Task: estimate the PET-MAD-S 1.6 (machine-learned potential) result for cubic LuYCl$_6$ (Fm$\bar{3}$m, #225).
Answer: Voigt–Reuss–Hill shear modulus 17.27 GPa, polycrystalline Young's modulus (Hill) 44.98 GPa, C$_{11}$ 99.41 GPa, C$_{12}$ 7.25 GPa, C$_{44}$ 7.67 GPa and highest phonon frequency at q = 0 for the cell used in the calculation 336.6 cm⁻¹

Task: estimate the PET-OMat-S (machine-learned potential) result for cubic Co$_3$Rh (Pm$\bar{3}$m, #221).
Answer: Voigt–Reuss–Hill shear modulus 86.55 GPa, polycrystalline Young's modulus (Hill) 208.9 GPa, C$_{11}$ 181.8 GPa, C$_{12}$ 87.38 GPa, C$_{44}$ 129.8 GPa and isotropic Poisson ratio (VRH) 0.207

Task: estimate the r²SCAN result for M'-LuTaO4 (P2/c).
Answer: Voigt–Reuss–Hill shear modulus 75.84 GPa, polycrystalline Young's modulus (Hill) 194.5 GPa, isotropic Poisson ratio (VRH) 0.282, aggregate compressional wave velocity V$_P$ 5.072 km s⁻¹, v$_t$ (polycrystal) 2.793 km s⁻¹ and Debye temperature derived from elastic moduli 405.3 K

Q: What does LDA give for Ca3PCl3 (Pm-3m)?
A: The Voigt–Reuss–Hill shear modulus is 31.46 GPa, the polycrystalline Young's modulus (Hill) is 77.91 GPa, the C$_{11}$ is 120.3 GPa, the C$_{12}$ is 14.22 GPa, the C$_{44}$ is 21.87 GPa and the isotropic Poisson ratio (VRH) is 0.238.

Q: What does PET-OMat-S (machine-learned potential) give for hexagonal CuZr$_6$Ge$_2$ (P$\bar{6}$2m, #189)?
A: The Voigt–Reuss–Hill shear modulus is 54.13 GPa, the polycrystalline Young's modulus (Hill) is 139.6 GPa, the C$_{11}$ is 180.3 GPa, the C$_{12}$ is 75.35 GPa, the C$_{13}$ is 82.15 GPa and the C$_{33}$ is 155.8 GPa.

Q: What does GGA-PBEsol give for orthorhombic Al$_2$Ga$_3$InN$_6$ (Pmm2, #25)?
A: The Voigt–Reuss–Hill shear modulus is 97.20 GPa, the polycrystalline Young's modulus (Hill) is 247.3 GPa, the isotropic Poisson ratio (VRH) is 0.272 and the calculated Vickers hardness (empirical relation) is 14.68 GPa.

Q: What does MACE-MPA-0 (machine-learned potential) give for tetragonal Bi$_3$Sr$_4$Ba$_2$O$_2$ (I4/mmm, #139)?
A: The Voigt–Reuss–Hill shear modulus is 19.63 GPa, the polycrystalline Young's modulus (Hill) is 48.03 GPa, the C$_{11}$ is 51.57 GPa, the C$_{12}$ is 22.44 GPa, the C$_{13}$ is 14.34 GPa and the C$_{33}$ is 54.91 GPa.

Task: estimate the rigid-ion Morse (force field) result for Mg2ZrTiO6 (R3).
Answer: Voigt–Reuss–Hill shear modulus 98.81 GPa, polycrystalline Young's modulus (Hill) 253.3 GPa, highest phonon frequency at q = 0 for the cell used in the calculation 846.7 cm⁻¹, isotropic Poisson ratio (VRH) 0.282, aggregate compressional wave velocity V$_P$ 8.713 km s⁻¹ and v$_t$ (polycrystal) 4.803 km s⁻¹

Q: What does PET-MAD-S 1.6 (machine-learned potential) give for rhombohedral ZnHf$_2$C (R$\bar{3}$m, #166)?
A: The Voigt–Reuss–Hill shear modulus is 89.20 GPa, the polycrystalline Young's modulus (Hill) is 214.2 GPa, the C$_{11}$ is 284.6 GPa, the C$_{12}$ is 49.21 GPa, the C$_{13}$ is 56.64 GPa and the C$_{33}$ is 193.6 GPa.

Task: estimate the PET-MAD-S 1.6 (machine-learned potential) result for Ca4Au5In (P4/mmm).
Answer: Voigt–Reuss–Hill shear modulus 20.64 GPa, polycrystalline Young's modulus (Hill) 55.00 GPa, C$_{11}$ 76.84 GPa, C$_{12}$ 42.01 GPa, C$_{13}$ 43.12 GPa and C$_{33}$ 82.15 GPa

Q: What does MACE-MPA-0 (machine-learned potential) give for ZrTiCu (P4/nmm)?
A: The Voigt–Reuss–Hill shear modulus is 37.99 GPa, the polycrystalline Young's modulus (Hill) is 101.4 GPa, the C$_{11}$ is 142.1 GPa, the C$_{12}$ is 65.51 GPa, the C$_{13}$ is 91.38 GPa and the C$_{33}$ is 139.0 GPa.

Task: estimate the EAM (force field) result for tetragonal AlPd$_3$ (I4/mcm, #140) (remark: doubtful).
Answer: Voigt–Reuss–Hill shear modulus 43.32 GPa, polycrystalline Young's modulus (Hill) 118.8 GPa, C$_{11}$ 188.6 GPa, C$_{12}$ 135.0 GPa, C$_{44}$ 59.75 GPa and isotropic Poisson ratio (VRH) 0.371

Q: What does GGA-PBEsol give for monoclinic Ti$_4$Si$_5$Ge$_3$ (Cm, #8)?
A: The Voigt–Reuss–Hill shear modulus is 102.8 GPa, the polycrystalline Young's modulus (Hill) is 245.2 GPa, the E$_{mix}$ (ref. TiSi$_2$ and TiGe$_2$, both Cmcm) is 16.37 meV atom⁻¹, the isotropic Poisson ratio (VRH) is 0.193, the aggregate compressional wave velocity V$_P$ is 7.192 km s⁻¹ and the v$_t$ (polycrystal) is 4.438 km s⁻¹.

Task: estimate the PET-MAD-S 1.6 (machine-learned potential) result for hexagonal ZnPtZr (P$\bar{6}$2m, #189).
Answer: Voigt–Reuss–Hill shear modulus 51.60 GPa, polycrystalline Young's modulus (Hill) 139.0 GPa, C$_{11}$ 235.3 GPa, C$_{12}$ 118.2 GPa, C$_{13}$ 128.9 GPa and C$_{33}$ 161.5 GPa

Task: estimate the MACE-MPA-0 (machine-learned potential) result for Zr3RuZn2 (P-3m1).
Answer: Voigt–Reuss–Hill shear modulus 42.00 GPa, polycrystalline Young's modulus (Hill) 113.9 GPa, C$_{11}$ 197.3 GPa, C$_{12}$ 108.7 GPa, C$_{13}$ 91.15 GPa and C$_{33}$ 207.1 GPa

Q: What does MEAM (force field) give for tetragonal Ni$_4$Pt$_5$ (I4/mmm, #139)?
A: The Voigt–Reuss–Hill shear modulus is 71.92 GPa, the polycrystalline Young's modulus (Hill) is 196.1 GPa, the C$_{11}$ is 352.8 GPa, the C$_{12}$ is 179.1 GPa, the C$_{13}$ is 203.7 GPa and the C$_{33}$ is 281.0 GPa.

Q: What does PET-OMAD-S (machine-learned potential) give for B82-Zr2Al (P63/mmc)?
A: The Voigt–Reuss–Hill shear modulus is 48.89 GPa, the polycrystalline Young's modulus (Hill) is 125.9 GPa, the C$_{11}$ is 167.9 GPa, the C$_{12}$ is 87.88 GPa, the C$_{13}$ is 47.45 GPa and the C$_{33}$ is 187.9 GPa.

Q: What does r²SCAN give for monoclinic Sr$_4$PSbI$_2$ (P2/m, #10)?
A: The Voigt–Reuss–Hill shear modulus is 16.94 GPa, the polycrystalline Young's modulus (Hill) is 42.12 GPa, the isotropic Poisson ratio (VRH) is 0.243, the aggregate compressional wave velocity V$_P$ is 3.457 km s⁻¹, the v$_t$ (polycrystal) is 2.014 km s⁻¹ and the Debye temperature derived from elastic moduli is 198.5 K.

Task: estimate the SevenNet-0 (machine-learned potential) result for tetragonal In$_5$Co (I4/mcm, #140).
Answer: Voigt–Reuss–Hill shear modulus 11.90 GPa, polycrystalline Young's modulus (Hill) 33.61 GPa, C$_{11}$ 86.39 GPa, C$_{12}$ 51.60 GPa, C$_{13}$ 53.14 GPa and C$_{33}$ 86.59 GPa

Task: estimate the PET-OMat-S (machine-learned potential) result for hexagonal Al$_3$FeZr$_3$Si$_2$ (P$\bar{6}$2m, #189).
Answer: Voigt–Reuss–Hill shear modulus 76.07 GPa, polycrystalline Young's modulus (Hill) 190.6 GPa, C$_{11}$ 210.2 GPa, C$_{12}$ 86.95 GPa, C$_{13}$ 87.91 GPa and C$_{33}$ 209.1 GPa

Task: estimate the MACE-MPA-0+D3(BJ) (machine-learned potential) result for monoclinic Bi$_4$SrBaO$_8$ (Cm, #8).
Answer: Voigt–Reuss–Hill shear modulus 15.28 GPa, polycrystalline Young's modulus (Hill) 37.65 GPa, highest phonon frequency at q = 0 for the cell used in the calculation 647.9 cm⁻¹, E$_{mix}$ (ref. SrBi$_2$O$_4$ and BaBi$_2$O$_4$, both C2/m) 4.004 meV atom⁻¹ and isotropic Poisson ratio (VRH) 0.232

Task: estimate the GGA-PBEsol result for monoclinic Sn$_2$Pb$_4$S$_3$Se$_3$ (Cm, #8).
Answer: Voigt–Reuss–Hill shear modulus 27.31 GPa, polycrystalline Young's modulus (Hill) 69.12 GPa and isotropic Poisson ratio (VRH) 0.266

Q: What does PET-OMat-S+D3(BJ) (machine-learned potential) give for LiNaPb2BrCl5 (P1)?
A: The Voigt–Reuss–Hill shear modulus is 7.98 GPa, the polycrystalline Young's modulus (Hill) is 21.30 GPa, the highest phonon frequency at q = 0 for the cell used in the calculation is 250.2 cm⁻¹, the E$_{mix}$ (ref. LiNaPb$_2$Cl$_6$ and LiNaPb$_2$Br$_6$, both R3) is 0.154 meV atom⁻¹, the isotropic Poisson ratio (VRH) is 0.335 and the aggregate compressional wave velocity V$_P$ is 2.713 km s⁻¹.

Task: estimate the PET-OMAD-S (machine-learned potential) result for tetragonal AlRh$_5$Mg$_2$B$_2$ (P4/mbm, #127).
Answer: Voigt–Reuss–Hill shear modulus 94.81 GPa, polycrystalline Young's modulus (Hill) 242.6 GPa, C$_{11}$ 296.5 GPa, C$_{12}$ 123.3 GPa, C$_{13}$ 114.3 GPa and C$_{33}$ 359.3 GPa

Q: What does PET-MAD-S 1.6 (machine-learned potential) give for orthorhombic Cu$_3$Y$_3$CdMg$_2$ (Amm2, #38)?
A: The Voigt–Reuss–Hill shear modulus is 26.42 GPa, the polycrystalline Young's modulus (Hill) is 68.59 GPa, the highest phonon frequency at q = 0 for the cell used in the calculation is 256.8 cm⁻¹, the E$_{mix}$ (ref. MgYCu and CdYCu, both P$\bar{6}$2m) is -6.422 meV atom⁻¹, the isotropic Poisson ratio (VRH) is 0.298 and the aggregate compressional wave velocity V$_P$ is 4.119 km s⁻¹.

Task: estimate the PET-MAD-S 1.6 (machine-learned potential) result for LiNbO3-type TiZnO$_3$ (R3c, #161).
Answer: Voigt–Reuss–Hill shear modulus 75.84 GPa, polycrystalline Young's modulus (Hill) 200.1 GPa, C$_{11}$ 324.1 GPa, C$_{12}$ 159.9 GPa, C$_{13}$ 115.4 GPa and C$_{33}$ 256.4 GPa

Q: What does PET-OMat-S (machine-learned potential) give for hexagonal AuTi$_4$C$_2$Sb (P$\bar{6}$m2, #187)?
A: The Voigt–Reuss–Hill shear modulus is 63.83 GPa, the polycrystalline Young's modulus (Hill) is 166.3 GPa, the C$_{11}$ is 228.3 GPa, the C$_{12}$ is 94.89 GPa, the C$_{13}$ is 95.64 GPa and the C$_{33}$ is 233.5 GPa.

Q: What does GGA-PBEsol give for PbSbO2I (Cmcm)?
A: The Voigt–Reuss–Hill shear modulus is 25.09 GPa, the polycrystalline Young's modulus (Hill) is 64.08 GPa, the isotropic Poisson ratio (VRH) is 0.277, the aggregate compressional wave velocity V$_P$ is 3.272 km s⁻¹, the v$_t$ (polycrystal) is 1.816 km s⁻¹ and the Debye temperature derived from elastic moduli is 217.3 K.

Task: estimate the PET-OMat-S (machine-learned potential) result for tetragonal Zn$_{10}$Ti$_7$ZrHf$_2$ (I4mm, #107).
Answer: Voigt–Reuss–Hill shear modulus 47.62 GPa, polycrystalline Young's modulus (Hill) 125.0 GPa, highest phonon frequency at q = 0 for the cell used in the calculation 285.3 cm⁻¹, E$_{mix}$ (ref. HfZr$_4$Zn$_5$ and HfTi$_4$Zn$_5$, both P4/mmm) 3.457 meV atom⁻¹, isotropic Poisson ratio (VRH) 0.313 and aggregate compressional wave velocity V$_P$ 4.896 km s⁻¹

Task: estimate the PET-MAD-S 1.6 (machine-learned potential) result for tetragonal Mo$_2$TaC$_2$ (P4/mbm, #127).
Answer: Voigt–Reuss–Hill shear modulus 91.64 GPa, polycrystalline Young's modulus (Hill) 248.1 GPa, C$_{11}$ 406.0 GPa, C$_{12}$ 327.4 GPa, C$_{13}$ 155.8 GPa and C$_{33}$ 467.2 GPa

Task: estimate the SevenNet-l3i5 (machine-learned potential) result for BaCaPt2Ga2 (P-3m1).
Answer: Voigt–Reuss–Hill shear modulus 14.26 GPa, polycrystalline Young's modulus (Hill) 39.49 GPa, C$_{11}$ 98.77 GPa, C$_{12}$ 63.25 GPa, C$_{13}$ 48.79 GPa and C$_{33}$ 50.68 GPa

Task: estimate the PET-MAD-S 1.6 (machine-learned potential) result for monoclinic In$_7$Au$_2$Sr$_3$ (C2/m, #12).
Answer: Voigt–Reuss–Hill shear modulus 20.68 GPa, polycrystalline Young's modulus (Hill) 54.07 GPa, isotropic Poisson ratio (VRH) 0.307, aggregate compressional wave velocity V$_P$ 3.133 km s⁻¹, v$_t$ (polycrystal) 1.652 km s⁻¹ and Debye temperature derived from elastic moduli 184.1 K